DFT results

Task: estimate the r2SCAN result for a (112̄0)-oriented TiBi₂AlO₆ surface in R3̄ (8.3 Å film).
Answer: density of states within about 0.2 eV of the Fermi energy 0.166 states/eV per atom

Task: estimate the PBE+D3(BJ) result for a freestanding sheet of NbWS₄ in Cm (2 layers).
Answer: density of states within about 0.2 eV of the Fermi energy 0.476 states/eV per atom

Q: What does PBEsol give for the (11-20) surface of TiNiSi4 in R-3m (7.3 Å film)?
A: The density of states within about 0.2 eV of the Fermi energy is 0.472 states/eV per atom.

Task: estimate the PBEsol result for a (110) film of NbO (about 8 Å thick, with Sb for the outermost Nb).
Answer: density of states within about 0.2 eV of the Fermi energy 0.335 states/eV per atom

Task: estimate the r2SCAN result for the (101̄0) face of titanium monoxide (TiO) in P6̄2m (15.6 Å film).
Answer: density of states within about 0.2 eV of the Fermi energy 0.348 states/eV per atom

Task: estimate the rSCAN result for a slab cut parallel to the (0001) plane of lanthanum (La) (about 9 Å thick) (remark: doubtful: the average over energy may be far from the value at the Fermi level itself, and can even change the other way).
Answer: density of states within about 0.2 eV of the Fermi energy 2.193 states/eV per atom

Q: What does r2SCAN give for the (11-20) surface of W2CO in P3m1 (8.8 Å film)?
A: The density of states within about 0.2 eV of the Fermi energy is 0.293 states/eV per atom.

Task: estimate the PW91 result for VMoN₂ in P3̄m1.
Answer: density of states within about 0.2 eV of the Fermi energy 0.497 states/eV per atom and avg. Fermi velocity v_F 4.710 10⁵ m/s